{"formula": "Ag3CuSn2", "sg": "Immm", "xc": "PBE", "remark": "doubtful: it includes the strain energy of another functional's geometry", "ΔE_f [eV/atom]": 0.1}
{"formula": "SiSn", "sg": "F-43m", "case": "(110) surface, 6.4 Å film, hydrogen-capped", "xc": "PBE", "calculated direct band gap [eV]": 1.496}
{"formula": "GaO3Sc (100) surface", "sg": "C2/m", "case": "12.7 Å film", "xc": "PBE", "mean nearest-neighbor separation [Å]": 1.905, "film thickness t from the outermost nuclear positions [Å]": 10.51, "closest atom–atom distance [Å]": 1.842}
{"formula": "PtCu4", "sg": "Immm", "case": "(001) surface, 19.5 Å film", "xc": "PBE", "remark": "doubtful: it includes the strain energy of another functional's geometry", "E_surf [J/m²]": 2.0}
{"formula": "ordered W0.5Mo0.5N (100) surface", "sg": "Imm2", "case": "4.3 Å film", "xc": "PBE", "E_surf [J/m²]": 1.9}
{"formula": "GeN2OSi", "sg": "Cm", "case": "neutral O vacancy (next to 2 Si), 30-atom cell, from the pure elements", "xc": "r2SCAN", "remark": "doubtful: it includes the strain energy of another functional's geometry", "formation energy [eV]": 6.3}
{"formula": "Zr3Al", "case": "(0001) film, about 10 Å thick", "xc": "LDA", "work function φ [eV]": 4.2}
{"formula": "CaF2-type CoSi2", "case": "neutral N interstitial defect, 24-atom cell", "xc": "PBEsol", "electronic density of states near the Fermi level (within about 0.4 eV) [states/eV per atom]": 0.296}